DFT results

DFT-PBE predicts that ScAlB2N4 in Pm has a calculated band gap of 2.2 eV. DFT-PBEsol gives a (11-20)-oriented ZnSiN2 surface in R3m (4.6 Å thick film) a calculated band gap of 1.0 eV. rev-vdW-DF2 predicts that an ultrathin sheet of PbGeCTe in R3m (3-layer slab) has a calculated band gap of 0.0 eV. HSE06@PBE predicts that the (001) surface of alpha-cristobalite SiO2 in P41212 (8.6 Å film) has a calculated band gap of 5.6 eV. Experiment gives bulk SiO2 (amorphous, fused silica) a band gap of 9.0 eV (298 K).